Simulation summary

PBE+D3 run on gold sulfide (Au₂S₃) in Fdd2, (010) slab, 10.8 Å film finished: IP = 5.12 eV
PET-OMat-S+D3(BJ) (machine-learned potential) run on CsRb3I2Br2 in I4/mmm finished: ΔEf = -1.86 eV per atom
GGA-PBE run on L12 Fe₃Pt, (111) slab, 10.6 Å film finished: total magnetic moment per atom = 2.12 Bohr magnetons per atom
HSE06@PBE run on ordered Na₀.₅Li₀.₅H₂N in Fdd2 finished: calculated Eg = 3.60 eV
vdW-DF run on cobalt nickel silicide (Co₃NiSi₈) in Cmmm, Ru at the Co position (Ru_Co) (site 2 of 2), 1 in 6 (remark: doubtful: it includes the strain energy of another functional's geometry) finished: substitutional energy = 0.78 eV
PET-OMat-S (machine-learned potential) run on Ge2 Si1 in Pmn2₁, neutral Si antisite on the Ge site (Si_Ge) (next to 4 Ge), 24-atom cell, Ge-rich finished: E_f = -0.01 eV
GGA-PBEsol run on Pb1 Sb2 Te4, Al at the Pb position (Al_Pb) in a sheet, 1 in 4 (remark: doubtful: the moment doesn't fit the electron count, so bands are partly filled on this k-mesh) finished: total spin moment per cell = 0.778 μ_B, maximum spin magnetic moment on a single atom = 0.091 μ_B
LDA (VWN) run on lead tin oxide (PbSn₃O₄) in Amm2 finished: calculated Eg = 0.21 eV
GGA-PBE run on NbW₂ intermetallic in Fmmm, (100) slab, 6.4 Å film finished: mean nearest-neighbour (NN) spacing = 2.570 Å, slab thickness d between the centres of the outermost atoms = 4.794 Å, shortest nearest-neighbor distance = 2.490 Å
GGA-PBEsol run on Ni3RuPt2 in C2/m, Cu substituting for Ni (site 1 of 2), 8.33% Cu finished: unit-cell parameter a = 4.603 Å, b-axis lattice constant = 7.963 Å, lattice parameter c = 4.423 Å, average distance from the impurity site to the 12 nearest atoms = 2.629 Å, relative change in volume per atom = 0.221 %
GGA-PBEsol run on ordered PbZr₀.₅Ti₀.₅O₃ in Amm2, (010) slab, 4.0 Å film finished: electron affinity (EA) = 3.64 eV
RPBE+D3 run on ordered Cd₀.₅Zn₀.₅Cl₂ in C2/m, atomically thin sheet, 1 layer finished: IP = 7.76 eV